Relaxed structures from a DFT study of N on O's site near the interface of amorphous Al2O3 on amorphous In3GaZn2O8

They can include metastable forms and reference structures, such as a clean host or a free molecule. Learned potentials proposed many of the starting structures, and made any amorphous part.

A periodic cell (Al52Ga10In30NO157Zn20, charge -1), relaxed in r2SCAN:
270
Lattice="11 0 0 0 11 0 0 0 26.1985" pbc="T T T"
O 0.365 10.136 0.202
In 8.318 3.504 0.285
O 7.523 9.442 0.258
In 2.539 3.768 0.604
O 5.582 7.111 0.61
Zn 6.865 0.195 0.825
Zn 3.537 0.402 0.773
Ga 5.742 5.222 1.047
O 9.27 5.191 0.978
O 5.938 3.176 1.147
In 3.504 7.467 1.095
In 9.393 9.155 1.119
O 1.349 7.779 1.181
O 3.856 5.223 1.417
In 0.123 6.064 1.435
Zn 0.043 2.502 1.574
O 9.172 2.291 1.711
O 3.283 9.72 1.727
O 3.283 2.088 1.923
Zn 1.342 9.759 1.96
O 1.038 4.035 2.287
O 9.439 7.52 2.444
O 5.848 0.14 2.47
O 0.863 0.864 2.562
O 8.864 10.569 2.592
O 6.553 5.627 2.748
Zn 8.483 5.728 2.672
In 5.32 2.153 2.826
O 3.972 7.303 3.156
Zn 4.118 5.219 3.409
Ga 10.346 0.161 3.512
Ga 2.33 1.605 3.488
Zn 8.864 2.804 3.521
O 0.585 6.568 3.641
O 0.258 9.502 3.65
In 4.314 9.523 3.551
O 7.165 2.027 3.947
O 9.46 4.568 4.033
Ga 10.199 7.782 4.148
O 4.714 3.576 4.236
O 6.185 8.972 4.194
In 7.295 10.755 4.181
O 3.58 0.449 4.267
In 0.66 4.487 4.35
Zn 2.338 7.182 4.281
In 6.447 6.928 4.531
O 10.043 1.576 4.602
O 2.668 5.347 4.831
O 1.785 2.626 4.927
O 8.549 7.2 5.062
O 2.976 8.777 5.203
Zn 1.2 9.532 5.407
O 8.873 10.232 5.607
In 6.36 2.926 5.661
O 6.875 5.04 5.665
O 10.855 8.163 5.925
Zn 4.346 0.548 6.044
O 6.386 0.557 6.002
In 8.972 5.092 6.085
In 3.222 3.95 6.182
O 5.236 7.025 6.255
O 0.114 4.915 6.352
In 9.221 1.136 6.487
Zn 1.265 1.638 6.609
O 4.555 2.412 6.636
O 8.2 3.042 6.77
In 8.89 8.49 6.889
O 1.25 10.704 6.894
Zn 0.402 6.651 7.116
In 3.935 8.317 7.112
Zn 5.944 5.589 7.314
O 10.691 1.957 7.636
O 4.371 10.337 7.575
O 9.387 6.528 7.7
O 2.17 2.975 7.758
O 1.817 7.859 7.867
O 4.251 4.801 8.027
In 6.468 10.825 8.026
O 7.272 8.82 8.162
Ga 0.984 9.557 8.289
O 8.386 0.64 8.354
In 4.06 2.62 8.727
O 6.022 1.836 8.945
In 7.841 2.898 8.886
O 6.916 4.935 8.902
O 10.223 9.313 8.92
In 0.436 3.232 9.068
O 4.4 8.084 9.222
Zn 8.687 5.773 9.341
O 9.512 4.005 9.728
O 3.297 1.057 9.828
Zn 2.402 7.538 9.776
O 1.816 9.758 9.929
In 3.976 10.113 9.868
In 4.884 5.321 9.996
In 9.447 0.221 10.063
In 6.786 8.354 10.175
O 6.082 10.369 10.19
O 1.723 4.063 10.441
O 10.937 1.582 10.489
O 0.603 7.028 10.507
Ga 10.274 8.239 10.537
Zn 1.611 0.647 10.648
O 8.666 7.288 10.644
O 4.544 3.389 10.707
O 8.1 1.755 10.843
Zn 6.085 1.524 10.903
O 3.309 6.412 11.07
O 6.172 6.496 11.128
Ga 2.916 3.161 11.594
O 9.942 9.756 11.614
In 9.433 3.053 11.804
In 1.378 5.692 11.984
O 3.838 9.452 12.008
O 2.207 1.593 12.278
Zn 7.962 6.28 12.29
In 4.714 7.478 12.268
O 6.513 8.687 12.487
O 5.348 1.21 12.62
O 10.876 4.28 12.649
O 7.981 4.383 12.597
Zn 5.499 10.339 12.818
O 2.783 4.402 12.914
O 10.06 1.204 13.318
O 0.923 7.535 13.41
Ga 10.35 10.266 13.351
In 2.428 9.043 13.508
Ga 1.026 1.359 13.618
O 5.614 3.878 14.048
O 3.714 7.32 14.011
O 8.356 6.903 14.081
Ga 5.765 2.053 14.162
Zn 3.982 4.881 14.212
N 1.07 10.538 14.159
Al 7.472 4.104 14.284
Al 0.005 4.117 14.381
O 7.601 2.316 14.473
In 7.212 8.531 14.554
O 6.212 10.347 14.681
O 9.261 9.889 14.805
O 0.803 2.637 14.853
O 1.193 5.252 14.905
O 9.403 4.36 15.093
Al 0.776 6.928 15.069
In 9.056 1.149 15.351
O 7.119 5.282 15.613
O 3.081 9.342 15.577
Al 8.816 5.985 15.757
O 5.144 1.566 15.884
O 10.222 7.192 15.86
Al 3.698 7.617 15.896
O 3.973 5.696 15.967
O 5.643 7.594 15.958
Al 1.703 10.362 16.021
Al 6.024 0.041 16.268
O 1.972 7.068 16.331
Al 9.731 8.859 16.254
O 2.852 3.413 16.399
Al 2.203 5.14 16.523
Al 5.659 5.768 16.514
Al 1.187 2.524 16.652
O 8.069 8.436 16.656
O 7.692 0.386 16.804
O 1.941 0.924 16.759
O 10.293 1.977 16.837
O 0.243 9.633 16.863
Al 4.408 2.828 16.986
O 0.491 4.207 17.142
Al 9.718 3.623 17.384
O 5.567 4.117 17.412
O 5.454 9.818 17.398
O 8.854 5.203 17.515
Al 6.511 8.236 17.483
O 7.979 2.873 17.81
O 3.913 7.718 17.881
O 6.558 6.378 18.017
Al 7.232 4.465 18.058
O 2.429 5.273 18.332
O 2.569 10.147 18.267
Al 7.834 1.221 18.355
O 4.113 1.836 18.41
Al 4.084 9.362 18.387
Al 0.799 9.548 18.607
Al 2.46 0.969 18.665
O 1.369 2.457 18.688
Al 2.655 6.913 18.831
Al 1.037 4.329 19.012
O 1.271 7.938 19.14
O 6.418 0.576 19.224
O 10.125 3.455 19.232
O 6.79 8.539 19.252
O 10.114 9.058 19.261
O 9.247 0.837 19.37
O 0.731 0.149 19.499
Al 10.807 1.803 19.465
O 0 5.699 19.547
Al 7.178 6.802 19.692
Al 4.971 1.489 19.949
O 7.455 4.708 19.866
Al 10.622 7.407 19.914
Al 9.371 5.011 19.984
O 8.877 6.795 20.07
O 4.508 9.348 20.173
Al 6.348 9.973 20.315
Al 9.43 10.308 20.259
O 3.258 0.83 20.436
O 3.405 6.753 20.454
O 1.855 4.218 20.801
O 5.816 2.816 20.917
O 5.898 6.384 20.875
O 7.936 10.178 21.11
O 0.415 1.868 21.214
Al 6.077 4.628 21.257
Al 4.774 7.74 21.259
Al 0.93 0.16 21.38
O 5.496 0.341 21.435
Al 2.909 5.454 21.524
Al 3.735 10.435 21.516
O 0.084 7.434 21.641
O 2.024 9.782 21.556
O 9.706 4.663 21.722
O 10.387 10.392 21.723
Al 1.363 3.055 22.028
O 6.128 8.74 21.985
Al 6.373 1.702 22.238
O 4.32 4.563 22.166
Al 1.656 8.117 22.377
Al 0.1 5.743 22.508
O 3.594 8.235 22.567
O 8.073 2.117 22.687
O 1.886 6.273 22.699
Al 7.539 9.465 22.669
O 7.108 4.748 22.796
Al 8.667 3.846 22.885
O 2.748 2.377 22.963
O 0.663 4.037 23.259
O 3.902 10.855 23.344
Al 10.47 9.993 23.425
O 0.953 0.402 23.455
Al 4.093 3.401 23.49
O 8.994 8.855 23.479
O 5.531 2.353 23.673
O 6.997 10.934 23.658
Al 2.588 0.861 23.88
O 0.736 8.78 23.875
O 10.167 5.957 24
O 4.996 6.38 24.09
Al 8.296 1.169 24.223
Al 6.544 5.697 24.21
Al 4.107 7.836 24.193
Al 5.337 10.72 24.38
O 9.259 3.532 24.531
Al 9.308 7.371 24.473
O 9.762 0.272 24.57
O 7.578 7.05 24.808
O 5.345 9.019 24.827
Al 10.961 4.124 24.863
O 3.983 3.4 25.274
O 2.796 8.02 25.346
Al 0.445 0.716 25.35
O 2.279 0.782 25.573
O 7.414 1.744 25.647
Al 5.647 2.578 25.592
O 6.575 4.55 25.562
Al 1.003 8.444 25.646
O 5.137 0.732 25.833
O 0.311 2.463 25.8
Al 6.548 8.146 25.805
O 10.234 7.847 25.887
O 1.046 5.029 25.965

A periodic cell (Al52Ga10In30NO157Zn20, charge -1), relaxed in r2SCAN:
270
Lattice="11 0 0 0 11 0 0 0 26.1985" pbc="T T T"
O 0.335 10.084 0.205
O 7.542 9.481 0.252
In 8.231 3.524 0.405
O 5.529 7.167 0.608
In 2.551 3.73 0.664
Zn 3.595 0.347 0.781
Zn 6.94 0.252 0.813
O 9.239 5.184 0.98
Ga 5.724 5.277 1.039
In 3.451 7.455 1.094
O 1.304 7.743 1.146
In 9.4 9.113 1.096
O 5.968 3.193 1.15
O 3.852 5.21 1.426
In 0.102 6.022 1.414
O 9.154 2.244 1.722
Zn 0.031 2.368 1.659
O 3.269 9.677 1.731
O 3.291 2.021 1.943
Zn 1.331 9.742 1.97
O 1.032 3.942 2.263
O 5.86 0.121 2.423
O 9.458 7.479 2.398
O 0.856 0.765 2.621
O 8.879 10.517 2.597
O 6.556 5.633 2.717
Zn 8.495 5.692 2.714
In 5.339 2.125 2.811
O 3.93 7.263 3.142
Zn 4.14 5.191 3.439
Ga 2.349 1.505 3.514
Ga 10.314 0.043 3.631
Zn 8.868 2.716 3.561
O 0.585 6.482 3.584
O 0.271 9.41 3.648
In 4.3 9.436 3.557
O 7.158 1.951 3.963
O 9.463 4.495 4.013
Ga 10.224 7.712 4.11
O 4.727 3.525 4.232
O 6.186 8.918 4.165
In 7.286 10.7 4.167
O 3.584 0.342 4.292
In 0.665 4.407 4.315
Zn 2.316 7.097 4.28
In 6.488 6.879 4.529
O 10.065 1.533 4.639
O 2.656 5.261 4.813
O 1.789 2.552 4.926
O 8.582 7.138 5.009
O 2.951 8.694 5.207
Zn 1.202 9.472 5.418
O 8.958 10.194 5.526
O 6.927 4.956 5.61
In 6.331 2.847 5.673
O 10.888 8.063 5.885
O 6.405 0.441 6.029
Zn 4.371 0.411 6.072
In 8.995 4.971 6.096
O 5.149 6.84 6.122
In 3.184 3.852 6.187
O 0.133 4.84 6.293
In 9.226 1.05 6.537
Zn 1.186 1.623 6.615
O 4.521 2.284 6.615
O 8.156 2.928 6.765
In 8.962 8.414 6.839
O 1.117 10.674 6.876
Zn 0.419 6.549 7.092
In 3.901 8.137 7.065
Zn 5.954 5.487 7.248
O 10.629 2.051 7.616
O 4.371 10.16 7.595
O 9.428 6.431 7.678
O 2.157 2.854 7.806
O 4.236 4.677 7.908
O 1.776 7.774 7.868
O 7.234 8.699 7.91
In 6.507 10.72 8.062
Ga 0.918 9.52 8.274
O 8.423 0.539 8.431
In 4.02 2.45 8.72
O 6.949 4.885 8.801
In 7.814 2.828 8.878
O 10.174 9.171 8.863
O 5.998 1.695 8.952
O 4.573 7.7 9.033
In 0.453 3.039 9.235
Zn 8.734 5.621 9.312
O 9.49 3.875 9.793
In 4.567 5.468 9.812
In 6.617 7.963 9.789
In 3.973 9.954 9.789
Zn 2.031 7.592 9.857
O 1.855 9.603 9.851
O 3.351 0.913 9.957
In 9.4 0.223 10.238
O 6.109 9.989 10.154
O 1.792 4.121 10.398
O 0.093 1.339 10.469
Ga 10.011 8.17 10.488
O 4.618 3.446 10.578
O 8.465 7.146 10.559
O 0.369 7.02 10.757
Zn 5.919 1.836 10.943
O 7.986 1.77 10.87
O 3.082 6.523 10.977
Zn 1.764 0.449 11.081
O 5.952 6.367 11.108
Ga 3.061 3.355 11.582
O 9.641 9.61 11.627
O 3.917 9.328 11.867
In 9.149 3.105 11.952
In 1.307 5.585 12.005
In 4.551 7.293 12.342
Zn 5.766 10.139 12.259
O 2.396 1.928 12.381
Zn 7.716 6.426 12.378
O 5.482 0.974 12.547
O 10.814 4.133 12.527
O 7.757 4.486 12.718
O 6.439 8.387 12.689
O 3.113 4.728 12.801
N 1.12 10.783 12.992
Ga 0.872 1.606 13.345
O 9.983 1.615 13.336
Ga 10.59 9.752 13.274
In 2.554 9.381 13.518
O 0.636 8.293 13.826
O 3.492 7.555 14.021
O 8.437 6.993 14.132
Ga 5.863 1.576 14.222
O 5.38 3.442 14.162
O 0.944 5.627 14.23
Al 7.07 3.988 14.258
Al 10.982 4.188 14.273
O 7.586 2.297 14.499
Zn 3.686 4.247 14.491
In 7.202 8.618 14.597
O 1.005 2.824 14.742
O 6.379 10.563 14.725
O 9.511 10.009 14.804
Al 0.678 7.094 15.09
In 9.156 1.171 15.259
O 9.572 4.381 15.292
O 7.067 5.273 15.495
O 3.064 9.444 15.624
Al 8.813 6.004 15.683
Al 3.659 7.636 15.838
O 3.999 5.755 15.915
O 5.635 7.657 15.95
O 10.186 7.253 16.017
O 5.229 1.479 16.057
O 3.006 3.502 16.314
O 1.941 6.973 16.295
Al 9.77 8.963 16.273
Al 6.213 0.047 16.406
Al 1.234 2.623 16.533
Al 5.673 5.826 16.474
Al 1.97 10.39 16.535
O 8.058 8.637 16.644
O 10.417 2.098 16.739
Al 2.361 5.228 16.69
O 2.043 1.077 16.786
O 7.89 0.415 16.855
O 0.331 9.725 16.939
Al 4.537 2.829 16.997
O 0.693 4.359 17.011
Al 9.766 3.759 17.167
O 5.611 4.184 17.398
O 5.497 9.824 17.434
O 8.83 5.294 17.497
Al 6.549 8.271 17.489
O 8.035 2.945 17.75
O 3.84 7.774 17.877
Al 7.265 4.507 18.048
O 6.57 6.45 17.983
O 2.627 10.246 18.249
Al 7.916 1.323 18.353
Al 4.131 9.384 18.416
O 4.143 1.996 18.49
O 2.533 5.325 18.454
O 1.424 2.591 18.709
Al 0.758 9.635 18.719
Al 2.513 1.142 18.752
Al 2.662 6.988 18.934
Al 1.052 4.413 19.016
O 10.205 3.574 19.083
O 6.46 0.663 19.17
O 1.294 8.046 19.192
O 6.799 8.576 19.27
O 10.104 9.153 19.304
O 9.305 0.958 19.396
Al 10.85 1.925 19.446
O 0.028 5.816 19.444
O 0.794 0.26 19.504
Al 7.182 6.832 19.692
O 7.469 4.779 19.843
Al 9.405 5.077 19.877
Al 10.609 7.477 19.918
Al 5.044 1.579 19.988
O 8.889 6.851 20.047
O 4.511 9.399 20.18
Al 6.36 10.039 20.295
Al 9.426 10.426 20.28
O 3.285 0.913 20.458
O 3.395 6.835 20.543
O 1.802 4.338 20.87
O 5.901 6.429 20.878
O 5.883 2.868 20.976
O 7.932 10.273 21.099
O 0.421 1.956 21.206
Al 6.121 4.671 21.287
Al 4.8 7.796 21.314
Al 0.942 0.253 21.434
O 5.53 0.403 21.392
O 2.029 9.851 21.535
Al 3.752 10.504 21.515
O 9.801 4.667 21.585
Al 2.904 5.523 21.606
O 0.093 7.483 21.634
O 10.393 10.473 21.728
O 6.137 8.815 21.998
Al 1.33 3.136 22.065
O 4.324 4.613 22.19
Al 6.475 1.714 22.311
Al 1.657 8.185 22.38
Al 0.059 5.786 22.487
O 3.586 8.317 22.589
O 8.14 2.312 22.683
Al 7.515 9.608 22.677
O 7.15 4.876 22.816
O 1.841 6.327 22.772
Al 8.797 4.128 22.949
O 2.724 2.464 23.002
O 0.58 4.065 23.32
O 3.939 10.946 23.313
O 0.991 0.474 23.419
Al 10.422 10.036 23.418
Al 4.108 3.448 23.508
O 8.949 8.934 23.469
O 6.98 0.109 23.576
O 5.548 2.422 23.688
O 9.764 5.91 23.74
Al 2.618 0.916 23.884
O 0.716 8.849 23.858
O 4.959 6.449 24.071
Al 6.509 5.774 24.222
Al 4.098 7.918 24.213
Al 8.527 1.547 24.261
Al 9.201 7.403 24.407
Al 5.371 10.813 24.361
O 9.805 0.347 24.562
O 9.307 3.376 24.59
O 7.505 7.133 24.834
O 5.335 9.11 24.832
Al 0.04 3.857 24.967
O 3.968 3.403 25.299
O 2.767 8.046 25.341
Al 0.5 0.623 25.363
O 2.32 0.654 25.562
O 7.431 1.798 25.649
Al 5.649 2.599 25.59
O 6.551 4.614 25.566
Al 0.975 8.427 25.621
O 5.154 0.78 25.834
O 10.22 7.789 25.786
Al 6.507 8.224 25.834
O 0.407 2.338 25.876
O 1.005 4.955 25.961

A periodic cell (Al52Ga10In30NO157Zn20, charge +3), relaxed in r2SCAN:
270
Lattice="11 0 0 0 11 0 0 0 26.1985" pbc="T T T"
O 0.348 10.06 0.235
O 7.546 9.469 0.3
In 8.242 3.547 0.396
O 5.439 7.102 0.404
In 2.538 3.731 0.633
Zn 3.624 0.335 0.799
Zn 6.984 0.253 0.862
O 9.188 5.228 0.982
Ga 5.693 5.263 1.012
In 3.447 7.442 1.139
In 9.422 9.137 1.09
O 6.013 3.245 1.151
O 1.323 7.729 1.178
O 3.826 5.208 1.425
In 0.073 6.036 1.415
Zn 0.039 2.45 1.628
O 9.176 2.268 1.715
O 3.268 9.663 1.747
O 3.285 2.05 1.918
Zn 1.338 9.738 1.977
O 1.019 4.006 2.282
O 5.817 0.137 2.437
O 9.437 7.511 2.395
O 0.847 0.823 2.563
O 8.817 10.571 2.551
O 6.49 5.712 2.689
Zn 8.418 5.779 2.686
In 5.325 2.149 2.762
O 3.964 7.254 3.192
Zn 4.068 5.168 3.413
Ga 10.292 0.148 3.484
Ga 2.316 1.575 3.472
Zn 8.843 2.766 3.528
O 0.548 6.537 3.627
O 0.195 9.478 3.611
In 4.252 9.489 3.585
O 7.142 1.987 3.943
O 9.399 4.551 3.995
Ga 10.165 7.76 4.101
In 7.219 10.732 4.134
O 4.652 3.504 4.198
O 6.119 8.962 4.211
O 3.473 0.375 4.297
In 0.594 4.467 4.32
Zn 2.298 7.129 4.282
In 6.329 6.922 4.521
O 10.031 1.547 4.61
O 2.614 5.297 4.828
O 1.726 2.597 4.904
O 8.48 7.162 4.972
O 2.907 8.732 5.211
Zn 1.14 9.522 5.335
In 6.243 2.899 5.597
O 6.768 5.021 5.62
O 8.779 10.224 5.557
O 10.796 8.144 5.88
O 6.243 0.516 5.985
In 8.883 5.074 6.008
Zn 4.216 0.523 6.06
In 3.067 3.873 6.175
O 0.044 4.85 6.335
O 5.116 7.006 6.271
In 9.071 1.101 6.439
Zn 1.096 1.57 6.473
O 4.455 2.391 6.643
O 8.074 3.005 6.716
In 8.805 8.466 6.777
O 1.28 10.665 6.833
Zn 0.319 6.609 7.041
In 3.787 8.29 7.114
Zn 5.766 5.499 7.233
O 10.578 1.83 7.573
O 9.278 6.507 7.604
O 4.19 10.366 7.716
O 2.053 2.809 7.784
O 1.703 7.8 7.883
O 7.088 8.809 7.932
O 4.054 4.725 8.01
In 6.326 10.793 7.993
Ga 0.874 9.521 8.18
O 8.204 0.669 8.361
In 3.909 2.549 8.707
O 10.097 9.268 8.699
In 7.633 2.83 8.778
O 6.721 4.83 8.832
O 5.783 1.694 9.018
In 0.316 3.059 9.03
Zn 8.492 5.681 9.151
O 4.238 7.968 9.208
O 9.397 3.978 9.57
Zn 2.237 7.578 9.831
In 6.455 8.131 9.78
O 1.721 9.748 9.842
In 4.655 5.342 9.901
In 3.826 10.172 9.905
In 9.195 0.207 10.09
Ga 9.976 8.174 10.239
O 5.966 10.141 10.236
O 8.392 7.226 10.35
O 2.97 1.187 10.379
O 10.718 1.559 10.429
O 1.739 3.827 10.48
O 0.405 7.079 10.559
O 4.562 3.408 10.715
O 7.886 1.861 10.833
Zn 1.141 0.351 10.874
Zn 5.91 1.869 11.002
O 5.942 6.486 11.027
O 3.061 6.265 11.139
Ga 2.97 2.77 11.42
O 9.542 9.588 11.391
In 9.124 3.279 11.606
In 1.131 5.469 11.689
O 3.841 9.355 11.904
Zn 7.892 6.666 12.221
In 4.558 7.332 12.315
O 10.81 3.942 12.422
Zn 5.73 10.212 12.382
O 5.455 1.067 12.645
O 7.956 4.749 12.605
N 0.219 0.036 12.765
O 6.331 8.413 12.752
O 1.723 0.117 13.081
O 2.921 2.822 13.239
Ga 10.12 9.282 13.241
O 10.756 1.163 13.478
O 8.889 7.811 13.482
In 2.617 9.273 13.567
O 0.863 5.761 13.801
O 0.715 8.489 13.87
O 3.5 7.402 14.014
Ga 1.607 1.751 14.063
Al 10.906 4.327 14.112
Ga 6.149 1.743 14.204
O 5.799 3.63 14.185
O 7.973 2.339 14.294
Al 7.582 4.18 14.252
Zn 3.957 3.957 14.538
In 7.251 8.621 14.592
O 6.558 10.622 14.664
O 0.898 3.189 14.922
Al 0.775 7.078 14.925
O 9.535 9.997 14.921
O 9.439 4.548 15.019
In 9.313 1.068 15.315
O 7.276 5.621 15.375
O 3.053 9.339 15.62
O 1.839 1.018 15.818
Al 3.699 7.537 15.845
O 4.098 5.625 15.898
O 10.265 7.21 15.885
O 5.646 7.622 15.947
O 5.393 1.544 16.015
Al 8.956 5.984 15.994
O 1.978 6.787 16.148
Al 9.833 8.914 16.311
Al 6.308 0.057 16.353
O 3.088 3.382 16.404
Al 5.8 5.79 16.416
Al 1.953 10.399 16.419
Al 1.258 2.614 16.629
O 8.132 8.389 16.602
O 10.46 2.063 16.784
Al 2.463 5.149 16.753
O 7.976 0.369 16.87
O 0.383 9.68 16.984
Al 4.651 2.763 17.099
O 0.742 4.331 17.187
O 5.784 4.118 17.299
O 5.581 9.807 17.32
Al 9.841 3.592 17.462
Al 6.566 8.222 17.478
O 8.945 5.155 17.564
O 3.829 7.834 17.84
O 8.137 2.868 17.866
O 6.655 6.36 17.988
O 2.728 10.526 18.043
Al 7.325 4.43 18.151
Al 4.171 9.489 18.31
Al 7.977 1.218 18.414
O 1.501 2.337 18.531
O 2.629 5.358 18.508
O 4.22 1.93 18.583
Al 0.795 9.583 18.754
Al 2.639 1.076 19.078
Al 1.131 4.439 19.079
Al 2.848 7.013 19.069
O 6.518 0.602 19.184
O 10.358 3.483 19.224
O 1.426 8.039 19.248
O 6.823 8.53 19.228
O 10.16 9.083 19.32
O 9.405 0.849 19.402
Al 10.947 1.792 19.5
O 0.065 5.79 19.497
O 0.91 0.155 19.598
Al 7.223 6.837 19.715
O 7.592 4.658 19.896
Al 9.464 5.041 20.004
Al 10.662 7.44 19.983
O 4.519 9.596 20.029
Al 5.148 1.474 20.09
O 8.929 6.808 20.067
Al 6.339 9.936 20.319
Al 9.458 10.332 20.328
O 3.369 0.909 20.667
O 3.566 6.764 20.67
O 1.885 4.229 20.839
O 6.042 6.3 20.918
O 5.973 2.798 21.014
O 7.952 10.159 21.087
O 0.509 1.892 21.218
Al 6.249 4.561 21.315
O 5.648 0.336 21.459
Al 0.96 0.185 21.556
Al 2.955 5.425 21.631
O 2.026 9.791 21.559
Al 3.795 10.317 21.591
O 9.869 4.634 21.668
O 0.118 7.447 21.69
Al 4.973 7.424 21.813
O 10.394 10.43 21.787
O 6.157 8.762 21.963
Al 1.377 3.083 22.1
O 4.377 4.537 22.245
Al 6.563 1.643 22.356
Al 1.687 8.162 22.417
Al 0.108 5.768 22.572
O 3.615 8.428 22.616
O 8.213 2.27 22.724
Al 7.535 9.567 22.691
O 7.22 4.818 22.848
O 1.908 6.293 22.765
O 2.741 2.406 23.041
Al 8.849 4.066 23.01
O 0.655 4.053 23.337
O 1.016 0.432 23.45
O 3.993 10.916 23.358
Al 4.145 3.34 23.518
O 8.956 8.884 23.508
Al 10.421 9.98 23.48
O 7.068 0.08 23.62
O 5.128 6.701 23.59
O 5.585 2.323 23.715
O 9.819 5.869 23.818
Al 2.653 0.855 23.912
O 0.737 8.808 23.894
Al 6.528 5.793 24.167
Al 8.557 1.488 24.307
Al 4.131 8.035 24.257
Al 5.43 10.875 24.399
Al 9.224 7.36 24.458
O 9.843 0.308 24.622
O 9.359 3.344 24.635
O 7.516 7.11 24.857
O 5.393 9.157 24.856
Al 0.079 3.855 24.975
O 3.991 3.389 25.298
Al 0.537 0.604 25.401
O 2.796 7.997 25.358
O 6.455 4.624 25.492
O 2.347 0.585 25.585
Al 5.679 2.611 25.603
O 7.457 1.803 25.679
Al 0.998 8.397 25.651
O 10.243 7.765 25.827
Al 6.539 8.229 25.847
O 5.192 0.799 25.894
O 0.499 2.344 25.878
O 1.003 4.976 25.972
